Computed values

Within r2SCAN+rVV10//rev-vdW-DF2, the reaction SiCl(CH3)3* → Si(CH3)3* + Cl* on Ru(0001) (remark: the same calculation in rev-vdW-DF2 missed its lab check) is found to have an activation barrier relative to the adsorbed reactant of 0.57 eV and a transition-state energy relative to the gas-phase reactant of -0.31 eV.
Al(C2H5)Cl2(ads) → Al(C2H5)Cl(ads) + Cl(ads) on Al-terminated Al3Ti(110) was studied in optB88-vdW//rev-vdW-DF2 (remark: this method puts whole depositions too far uphill), where its ΔEr (each adsorbed species calculated separately) equals 0.23 eV.
Within LAK with a full core hole on r2SCAN geometries, an O atom (neighbours In at 2.07 Å (which has 5 O), In at 2.10 Å (6 O), In at 2.16 Å (6 O)) in non-crystalline In–Ga–Zn oxide with [In]:[Ga]:[Zn] = 10:1:1 (undefected host, quenched structure no. 2, broadening width 1 eV, energies corrected to reproduce the experimental peak in ZnO) (remark: such values missed their lab check; a learned potential made the glass) is found to have an onset energy of the oxygen K-edge NEXAFS spectrum at the 0.25 Mb level of 531.16 eV, a center of gravity of the O K-edge absorption from 528 to 548 eV of 537.87 eV, an energy of the 1st of 3 peaks in the oxygen K-edge X-ray absorption spectrum of 533.3 eV, an energy of the 2nd of 3 peaks in the O K-edge XANES of 536.0 eV and an O K-edge absorption peak energy (3rd of 3 peaks) of 539.3 eV.
Within scalar-relativistic ωB97M-V, the Al–Cl pair (neutral atoms, isolated) (zero of energy at infinitely separated atoms, lowest electronic state obtained) (remark: not checked against measurements) is found to have an E_int at R = 0.9 Å of 91.19 eV, an E_int at R = 1 Å of 62.53 eV, an E_int at R = 1.1 Å of 41.72 eV, an E_int at R = 1.2 Å of 26.29 eV, an E_int at R = 1.3 Å of 15.24 eV and an E_int at R = 1.4 Å of 7.660 eV.
Within hybrid DFT (HSE06), a substitutional vanadium impurity at the Ga site in monoclinic IGZO (P2/m) (Ga and Zn ordered in rows, charge +1, spin 1/2, about Cs symmetry, nucleus: O with 1 V at 1.71 Å and 2 Zn at 2.05 Å, 1.71 Å from the atom with the most spin) is found to have an integrated p spin density inside the atomic PAW sphere of -0.049 electrons.
The reaction O-H* + Hf(MeCp)2Me(OMe) → O-Hf(MeCp)2Me* + MeOH (Hf(MeCp)2Me(OMe) = methoxo(methyl)bis(methylcyclopentadienyl)hafnium) at a full inhibitor layer of (dimethylamino)trimethylsilane (bound by SiMe3(NMe2) + H* → SiC3H9* + C2H7N; 2.5 per nm²), less one molecule per cell, on amorphous HfO2 film surface with an areal OH density of 6.7/nm² (in-plane cell area 1.19 nm², pressure of the gas 10 Pa) was studied in transition-state theory on HSE06-D3(BJ)//r2SCAN+rVV10 (remark: not checked against measurements; one patch of a glass that a learned potential made; with estimated vibrations), where its log₁₀ of the net reaction rate per surface site (s⁻¹) at 150 °C, side reactions ignored equals -9.5, its log₁₀ of the net reaction rate per surface site (s⁻¹) at 250 °C, side reactions ignored equals -8.2 and its log₁₀ of the net reaction rate per surface site (s⁻¹) at 350 °C, side reactions ignored equals -7.8.
A substitutional As impurity at the N site in wurtzite aluminum nitride (P63mc) (charge +1, spin 1/2, about C3v symmetry, nucleus: Al with 3 N at 1.85 to 1.86 Å and 1 As at 2.47 Å, 2.47 Å from the atom with the most spin) was studied in PBEsol on HSE06 geometries, where its ²⁷Al CQ equals 17.3 MHz and its net spin within the atom's Voronoi cell equals 0.070 electrons.
Within LC-ωPBE-D3(BJ)/SMD//B3LYP-D4, the aqueous cleavage of the Si-O bond of Si(OH)3-OSiH3 (a cluster model of SiO2) by H3PO4 (3 further explicit waters, etchant at 1 mol/L, associative path) (remark: this method missed its lab check) is found to have a Gibbs energy change ΔG for forming the prereaction complex from the separated reactants at 25 °C of 27.0 kJ mol⁻¹, a relative Gibbs energy of TS1 (Si-O formation, 25 °C, separated reactants taken as zero) of 50.6 kJ mol⁻¹, a Gibbs energy change from the separated reactants to the first intermediate (adduct) at 25 °C of 44.6 kJ mol⁻¹, a ΔG of the second intermediate vs. separated reactants (adduct, 25 °C) of 68.3 kJ mol⁻¹ and a ΔG of the product complex vs. separated reactants (25 °C) of 31.6 kJ mol⁻¹.
An O atom (bonded to 3 In and 1 Zn; to 3 In without the defect; 3.72 Å from the defect) at an O vacancy holding one H (charge +1; as H on metal; the missing O was bonded to 1 In, 1 Ga and 2 Zn; nearest metals In at 1.9 Å, Zn at 2.0 Å, Zn at 2.1 Å, Ga at 2.2 Å and Ga at 3.6 Å) in non-crystalline In–Ga–Zn oxide with [In]:[Ga]:[Zn] = 2:1:1 was studied in LAK on r2SCAN geometries (remark: such values missed their lab check; a learned potential made the glass), where its C_Q(¹⁷O) equals 3.80 MHz.
the Tc–Tl pair (neutral atoms, isolated) (zero of energy at infinitely separated atoms, lowest electronic state obtained) was studied in scalar-relativistic r2SCAN (remark: not checked against measurements; r2SCAN's free Tc atom has a configuration that isn't the lowest in CCSD(T); lacks spin-orbit coupling, which matters here), where its E_int at R = 1.8 Å equals 9.404 eV, its E_int at R = 2 Å equals 2.627 eV, its E_int at R = 2.2 Å equals -0.210 eV and its E_int at R = 2.4 Å equals -1.217 eV.
dissociative electron attachment to gas-phase GaCl(OH) yielding Cl⁻ and Ga(OH) was studied in r2SCAN-D4//ωB97X-D3(BJ) (remark: not checked against measurements), where its 0 K thermochemical limit for the reaction equals -1.21 eV.
hydrogen interstitial (H_i) in a-In-Ga-Zn-O with In:Ga:Zn = 2:1:2 (charge -1, with H bonded to Zn at 1.65 Å, Ga at 2.03 Å, Zn at 2.05 Å, and 2.44 Å from the nearest O) was studied in DFT (r2SCAN) (remark: a learned potential made the glass; this method's wavenumbers just missed their lab check), where its maximum harmonic vibrational wavenumber of H equals 1432 cm^-1 and its Bader atomic charge of H equals -0.46 e.
an N vacancy near the interface of Al2O3 on Al0.25Ga0.75N(0001) (1.5 Å into the Al0.25Ga0.75N from interface 1, the Ga face, (0001), of Al0.25Ga0.75N against Al2O3, at a site bonded to 1 Al + 3 Ga) was studied in hybrid DFT (HSE06) (remark: one site in one model; one charge is only metastable; the defect moves or rebonds away from this site; this method missed its lab check), where its (+1/-1) charge transition level above the VBM of amorphous Al2O3 equals 3.97 eV and its separation between the amorphous Al2O3 conduction-band edge and the +1/-1 trap level, EC − Et equals 1.47 eV.
Within RPBE ΔSCF on r2SCAN+rVV10 geometries, a surface Ni atom (bonded to 4 Si, and to As of the adsorbate; 0.2 Å above the adsorbate-free surface's top heavy atom) beside intact adsorbed AsH3 on clean (010) face of orthorhombic NiSi (Pnma, shortest axis b) (surface coverage 0.89 nm⁻²) (remark: its lab check passed, but had no case like this; the thin slab distorts; the surface is metastable, as it has a lower form; at best metastable, as a reacted form is lower) is found to have a Ni 2p3/2 core-level shift with respect to the substrate line of -0.53 eV.
Ba-doped polar orthorhombic ZrO2 (Pca2₁) with Ba on 3.12% of cation sites and charge-compensating vacancies on 1.56% of O sites ((001) film, -2% biaxial strain, Zr31BaO63 SQS cell, single domain, axis 1 = long axis, axis 3 ∥ P (fluorite reference)) was studied in DFT (LDA) (remark: not checked against measurements; functionals disagree widely), where its piezoelectric coefficient e33 equals -1.35 C/m².
Within ωB97M-V/SMD//B3LYP-D4, the aqueous oxidation of the Si-As bond of SiH2(OH)-AsH2 (a cluster model of arsenic-doped silicon) by H2O2 (3 further explicit waters, etchant at 1 mol/L, multistep oxidation) (remark: this method missed its lab check) is found to have an electronic energy of the reactant complex relative to the isolated reactants of -30.8 kJ mol⁻¹, an electronic energy of TS1 (Si–O bond formation and H transfer) relative to the separated reactants of 22.1 kJ mol⁻¹, an electronic energy of INT (adduct) relative to infinitely separated reactants of 18.6 kJ mol⁻¹, an electronic energy of the second transition state relative to the separated reactants (As-O forms, Si-As breaks, O-O breaks and 2 H transfers) of 50.7 kJ/mol and an electronic energy of the post-reactive complex measured from the reactants at infinite separation of -429.4 kJ mol⁻¹.
O interstitial in a Pt(111)/monoclinic HfO2(010)/Pt(111) stack (separation of 1.9 Å from the electrode's top atomic plane facing interface 1, areal concentration 9.4×10¹³ cm⁻²) was studied in DFT (r2SCAN) (remark: one site in one model; not checked against measurements), where its E_form (EF = electrode Fermi level, μ referenced to molecular O2) equals -2.53 eV.
A substitutional Gd impurity at the In site in ZB indium(III) phosphide (N_defect = 1E+20 cm-3, zero defect charge) was studied in r2SCAN + T-matrix and Boltzmann transport (remark: this method missed its lab check), where its LTC at 300 K with the defect modelled solely by its mass difference ΔM equals 43.3 W m-1 K-1 and its phonon thermal conductivity at 300 K with defect-induced force-constant changes but no mass difference equals 26.3 W m-1 K-1.
The reaction Si3H8(g) → SiH(SiH3)2* + H* (dissociative adsorption) at neighbouring atoms of two dimers in one row (bare Si and bare Si) on clean Si(001) 2×1 (surface cell area 2.36 nm²) was studied in RPBE//r2SCAN+rVV10 (remark: r2SCAN+rVV10 missed its lab check on barriers; a barrierless path may exist; a state with two lone dangling bonds may have a lower, spin-polarized form), where its activation barrier relative to the adsorbed state equals 0.22 eV, its transition-state energy relative to the separated reactants equals 0.37 eV, its activation energy of the reverse reaction equals 1.80 eV and its overall energy barrier (largest rise from any state to a later one) equals 0.37 eV.
Within r2SCAN-D4//ωB97X-D3(BJ), the gas-phase dissociation GeCl3(acac) → GeCl3 + acac (acac: acetylacetonato) (remark: not checked against measurements) is found to have a bond dissociation energy at 0 K of 2.85 eV.
Within ωB97X-D3(BJ), gaseous Al(SH)3⁺ (doublet, cation of: tris(sulfanyl)aluminium) is found to have a shortest Al–S bond length (central atom to ligand) of 2.110 Å, a maximum centre-to-ligand Al–S distance of 2.224 Å, a θ_min(S–Al–S) of 82 degrees and a maximum S-Al-S angle of 141 degrees.
substitutional I at the Ir site 3.5 Å below the Si-terminated IrSi(011) surface (lattice parameters b < a < c) was studied in r2SCAN+rVV10 on rescaled rev-vdW-DF2 geometries (remark: the same calculation in rev-vdW-DF2 missed its lab check on pure metals; a whole plane shifted sideways, so it may depend on the slab's size; metastable, as a structure with a displaced host atom lies lower), where its incorporation energy of I in place of Ir (I supplied by gaseous HI minus ½ H2, displaced atom going to crystalline Ir) equals 4.99 eV.
Within HSE06 (partly with r2SCAN force constants) + T-matrix and Boltzmann transport, a substitutional Sn impurity at the Si site in β-silicon nitride (charge state -2, off-site Sn (interstitial–vacancy-like), free-carrier scattering neglected, defect concentration 1×10²⁰ cm⁻³, directionally averaged) (remark: the same calculation in r2SCAN missed its lab check on dopants that give free carriers; the defect's scattering is probably a little low; this method makes the pure crystal's conductivity far too high; a defect's relative effect may be much too large) is found to have a drop in κ_lat at T = 300 K of 69 %.
Within RPBE, N* on clean Cu(100) (coverage of 0.99 nm⁻²) is found to have a shortest N_ads–Cu_surf bond distance of 1.93 Å.
Within DFT (r2SCAN), antipolar o-Hf0.5Zr0.5O2 (Pbca) with 6.25% Ga cation substitution compensated by 1.56% vacancies on the O sublattice (in-plane lattice fixed to the polar phase's (111) plane at +2% biaxial strain, most stable orientation of this phase, one Hf15Zr15Ga2O63 special quasirandom structure) (remark: not checked against measurements) is found to have an energy relative to the polar o-phase (Pca2_1) film of 9.6 meV per formula unit.
gaseous OsH2 (name: osmium dihydride) was studied in ωB97M-V//ωB97X-D3(BJ), where its proportion of Os 5d character in the extra electron's orbital in the optimised anion structure equals 49 %, its proportion of Os 6s character in the extra electron's orbital in the optimised anion structure equals 48 % and its r_rms of the extra electron's orbital in the relaxed anion equals 1.7 Å.
Within scalar-relativistic Hartree-Fock, an isolated pair of neutral H and Zr atoms (lowest electronic state found, relative to the separate atoms) (remark: not checked against measurements) is found to have an E_int at R = 0.6 Å of 66.29 eV, an E_int at R = 0.7 Å of 40.00 eV, an E_int at R = 0.8 Å of 24.77 eV, an E_int at R = 0.9 Å of 15.58 eV, an E_int at R = 1 Å of 9.773 eV and an E_int at R = 1.1 Å of 5.939 eV.
Sc-doped polar orthorhombic ZrO2 (Pca2₁) with Sc on 6.25% of cation sites and charge-compensating vacancies on 1.56% of O sites (-3% biaxially strained (001) film, disorder represented by a single Zr30Sc2O63 SQS, concerted polarization flip via Pbcm as the oxygens pass between cations from one side of their plane to the other) was studied in r2SCAN+rVV10, where its mean anion shift relative to the cation sublattice equals 0.692 Å and its effective charge of an anion over its travel equals -1.92 e.
gaseous Ir(CO)(NO)⁻ (doublet, anion of: carbonyl(nitrosyl)iridium) was studied in ωB97X-D3(BJ), where its net atomic charge of iridium in the Hirshfeld scheme equals -0.30 e, its Hirshfeld fragment charge of CO equals -0.33 e, its Hirshfeld charge on the nitrosyl ligand equals -0.37 e, its Hirshfeld spin population on the Ir atom equals -0.13, its Hirshfeld spin density on the CO ligand equals 0.18 and its Hirshfeld spin population on the nitrosyl ligand equals 0.95.
Mo randomly substituted for Al in cubic ruthenium aluminide (Pm-3m) (Al-site fraction 6%, overall site fraction 2.8/100) was studied in DFT (PBEsol), where its minimum Mo–Mo nearest-neighbor distance equals 3.11 Å, its shortest Mo–Al distance equals 2.90 Å, its shortest Mo–Ru distance equals 2.52 Å, its minimum Al–Al nearest-neighbor distance equals 2.92 Å, its shortest Al–Ru distance equals 2.55 Å and its minimum Ru–Ru nearest-neighbor distance equals 2.94 Å.
Within r2SCAN+rVV10, a P atom (in PH2; bonded to 2 H, and to Si and Ti of the surface) of reacted PH3 (split into PH2 (on Si and Ti) and H (on Si and Ti)) on bare (001) surface of C54-TiSi2 (surface coverage 0.64 nm⁻²) (remark: the thin slab distorts; the surface is metastable, as it has a lower form; other products may be lower) is found to have a bond length d(P-H) of 1.42 Å, a length of the P-Si bond to the substrate of 2.29 Å, a length of the P-Ti bond to the substrate of 2.55 Å and a height relative to the topmost heavy atom of the surface before adsorption of 1.9 Å.
Within PBEsol ΔSCF on r2SCAN+rVV10 geometries, a surface O atom (bonded to H and Si; donating an H bond to O; 0.8 Å below the adsorbate-free surface's top heavy atom) beside reacted tBuCOOH (split into C5H9O2 (on Si) and H (on O)) on dried a-SiO2 slab with a free OH coverage of 1.4 nm⁻² and strained Si exposed at the surface (surface coverage 0.69 nm⁻²) (remark: its lab check passed, but had no case like this; one small patch, and a learned potential made the glass; the surface is metastable, as it has a lower form; other products may be lower) is found to have an O 1s core-level binding energy (CLBE, from the surface's pre-adsorption vacuum level, aligned to one measured peak) of 537.97 eV and an O 1s core-level shift with respect to the substrate line of -0.21 eV.